DFT results

Q: What does r²SCAN0 give for ordered K0.5Li0.5F [P4/nmm, #129]?
A: The net magnetization is 0.00 Bohr magnetons per atom.

Task: estimate the r²SCAN+D3 result for MgZn(OH)4 [Pm, #6].
Answer: net magnetization 0.00 Bohr magnetons per atom

Q: What does r²SCAN give for GdNi4P2 [P42/mnm, #136]?
A: The net magnetization is 0.00 Bohr magnetons per atom.

Q: What does HSE give for Al2(BO3)F3 [R32, #155]?
A: The net magnetization is 0.00 Bohr magnetons per atom.

Q: What does r²SCAN give for Cr2Mo2N5 [I4/mmm, #139]?
A: The net magnetization is 0.00 Bohr magnetons per atom.

Task: estimate the r²SCAN+rVV10 result for K2FeInO4 [I-4].
Answer: net magnetization 0.00 Bohr magnetons per atom

Q: What does r²SCAN give for LaZnNTe [P63mc]?
A: The net magnetization is 0.00 Bohr magnetons per atom.

Task: estimate the r²SCAN result for VMnSi4 [P4/mmm, #123].
Answer: net magnetization 0.00 Bohr magnetons per atom